Computed values

Crystal, Space group, System, measured, Method, Remark, Result
Bi2Ga2Se5, P-3m1, -, -, r2SCAN+rVV10, -, density 6.99 g/cm³; energy above competing phases 172 meV/atom; cohesive energy 3.14 eV/atom; states at Fermi level 0.12 per eV per atom
orthorhombic Mg₃Pt₄Sc, "Pmma, orthorhombic", (221) face, -, DFT-r2SCAN, -, surface energy 1.38 J/m²
monoclinic CuGa₃Tb₃, "C2/m, monoclinic", -, -, DFT-r2SCAN, -, volume 21.8 Å³ per atom
monoclinic CuMg₅O₆, "C2/m, monoclinic", -, -, Boltzmann equation in the hybrid HSE06, without scattering by spins, ratio of the best direction's lattice thermal conductivity to the worst's at 300 K by the Boltzmann equation in HSE06 1.21; lattice thermal conductivity in its worst direction at 300 K by the Boltzmann equation in HSE06 12.13 W/(m K); mean lattice thermal conductivity in HSE06 at 300 K 13.8 W/(m K)
orthorhombic N₃VZn₂, "Cmc2₁, orthorhombic", (100) face, -, r2SCAN+rVV10, -, ionization energy 5.47 eV
orthorhombic Ir₂Sn₂Sr₃, "Pbcm, orthorhombic", -, -, r2SCAN+rVV10, -, density 7.90 g/cm³; energy above competing phases 14 meV/atom; cohesive energy 4.60 eV/atom; states at Fermi level 0.37 per eV per atom
orthorhombic Ba₃Bi₅, "Fdd2, orthorhombic", (010) face, -, r2SCAN+rVV10, -, work function 3.18 eV
rhombohedral CoMn₃Si₄, "R3, rhombohedral", -, -, DFT-r2SCAN, -, volume 11.5 Å³ per atom
tetragonal AgAl₈, "I4/mmm, tetragonal", -, -, DFT-r2SCAN, -, density 3.70 g/cm³; energy above competing phases 35 meV/atom; cohesive energy 3.49 eV/atom; states at Fermi level 0.32 per eV per atom
tetragonal In₄MgNi, "I4/mcm, tetragonal", "(103) face, without spin polarization", -, r2SCAN+rVV10, -, surface energy 0.83 J/m²
monoclinic Br₂GeSr₃, "C2/m, monoclinic", temperature: 300, -, DFT-r2SCAN, -, lattice thermal conductivity in its best direction at 300 K by the Boltzmann equation in r2SCAN 0.64 W/(m K); mean lattice thermal conductivity with one isotope of each element at 300 K by the Boltzmann equation in r2SCAN 0.54 W/(m K); share of the heat-carrying phonons' scattering that is by four-phonon collisions at 300 K by the Boltzmann equation in r2SCAN 26.0 %; free path beyond which half of the heat is carried at 300 K by the Boltzmann equation in r2SCAN 5.4 nm; lattice thermal conductivity along a at 300 K by the Boltzmann equation in r2SCAN 0.63 W/(m K); lattice thermal conductivity along b at 300 K by the Boltzmann equation in r2SCAN 0.51 W/(m K)
Sr2Nb2O7, C2/m, -, -, DFT-r2SCAN, -, bulk modulus 80 GPa
half-Heusler BiRhZr, -, (110) face, -, DFT-r2SCAN, -, ionization energy 4.00 eV
Ti3WC4, R-3m, -, -, G0W0@r2SCAN, -, lifetime of electrons at 2 eV by G0W0 9.7 fs; inelastic mean free path of electrons at 2 eV by G0W0 2.9 nm; inelastic mean free path of electrons at 5 eV by G0W0 1.2 nm; lifetime of holes at 2 eV by G0W0 16.3 fs; inelastic mean free path of holes at 2 eV by G0W0 8.6 nm
kesterite-type Cu₂SiTe₄Zn, -, -, -, "r2SCAN, of the electrons alone, at long wavelengths", -, birefringence 0.007; refractive index 3.313
monoclinic BaBiPt₂Sn, "P2₁/m, monoclinic", (103) face, -, DFT-r2SCAN, -, work function 3.63 eV
tetragonal Al₂GeTe, "I-42d, tetragonal", -, -, r2SCAN's bands fitted to HSE06's (with spin-orbit coupling), -, "band gap of the bands used, in HSE06 with spin-orbit coupling 1.47 eV"
chalcopyrite ZnSiAs2, I-42d, temperature: 300, thermal conductivity 0.14 W/(cm K) (300 K), Boltzmann equation in PBEsol, -, "mean lattice thermal conductivity at 300 K by the Boltzmann equation in PBEsol 19.20 W/(m K); lattice thermal conductivity in its worst direction at 300 K by the Boltzmann equation in PBEsol 17.53 W/(m K); ratio of the best direction's lattice thermal conductivity to the worst's at 300 K by the Boltzmann equation in PBEsol 1.14; mean width of the phonons, as a share of their frequency, at 300 K by the Boltzmann equation in PBEsol 0.52 %; share of the lattice thermal conductivity that is tunnelling between modes at 300 K by the Boltzmann equation in PBEsol 0.83 %"
tetragonal Cu₅S₄, "I-42m, tetragonal", -, -, isotropic Eliashberg theory in r2SCAN, -, "superconducting temperature by isotropic Eliashberg theory in r2SCAN, with any correction for spin-orbit coupling 0.0 K"
AgCuInGaTe4, I-4, -, -, DFT-r2SCAN, -, lattice thermal conductivity in its best direction at 300 K by the Boltzmann equation in r2SCAN 3.70 W/(m K); rise in the lattice thermal conductivity in r2SCAN at 300 K with one isotope of each element 0.59 %
monoclinic As₂CaHfO₈, "C2/m, monoclinic", (20-1) face, -, r2SCAN+rVV10, -, surface energy 0.88 J/m²
rhombohedral GeRh₃Y₂, "R-3m, rhombohedral", -, -, DFT-r2SCAN, -, root-mean-square Fermi velocity 4.97 10⁵ m/s; plasma frequency along a 3.48 eV; plasma frequency along b 3.48 eV; plasma frequency along c 5.74 eV
K3Y(BO3)2, Pnnm, -, -, DFT-r2SCAN, -, formation energy -2.70 eV per atom
tetragonal Fe₅Pd₇, "P4/mmm, tetragonal", -, -, DFT-r2SCAN, -, bulk modulus 180 GPa
monoclinic Er₃Te₂Tl, "C2/m, monoclinic", -, -, DFT-HSE06, 4f levels left out, theoretical band gap 0.00 eV
orthorhombic HfSbZr, "Pnma, orthorhombic", -, -, "the Boltzmann equation for a metal (on r2SCAN's electron-phonon coupling, with PBEsol's spin-orbit correction)", -, "mean free path of electrons at 300 K in r2SCAN, with any correction for spin-orbit coupling 3.6 nm; phonon-limited resistivity at 300 K 63.02 μΩ cm; resistivity at 300 K of a square wire 8 nm wide in r2SCAN, with any correction for spin-orbit coupling 64.8 μΩ cm; Drude lifetime of the electrons at 300 K in r2SCAN, with any correction for spin-orbit coupling 9.9 fs; ratio of the highest to the lowest resistivity by direction in r2SCAN, with any correction for spin-orbit coupling 1.67; phonon-limited resistivity at 300 K along the best direction in r2SCAN, with any correction for spin-orbit coupling 47.91 μΩ cm"
HgZn3S4, Pmn21, -, -, DFT-HSE06, -, magnetic moment 0.00 μB per atom
orthorhombic CoN₂Zr₄, "Cmcm, orthorhombic", -, -, DFT-r2SCAN, -, volume 15.0 Å³ per atom
GdAgSn, P63mc, -, -, DFT-r2SCAN, -, volume 24.2 Å³ per atom
Mg2ZrCu, P4/nmm, -, -, DFT-r2SCAN, -, magnetic moment 0.00 μB per atom
tetragonal Mn₉O₁₆Zn₃, "P-4m2, tetragonal", -, -, r2SCAN+rVV10, -, formation energy -2.06 eV per atom
Ga4GeSb2Te, I-4, temperature: 300, -, Boltzmann equation in the hybrid HSE06, -, "mean lattice thermal conductivity in HSE06 at 300 K 12.7 W/(m K); lattice thermal conductivity in its worst direction at 300 K by the Boltzmann equation in HSE06 11.19 W/(m K); ratio of the best direction's lattice thermal conductivity to the worst's at 300 K by the Boltzmann equation in HSE06 1.20; mean width of the phonons, as a share of their frequency, at 300 K by the Boltzmann equation in HSE06 0.70 %; share of the lattice thermal conductivity that is tunnelling between modes at 300 K by the Boltzmann equation in HSE06 1.00 %"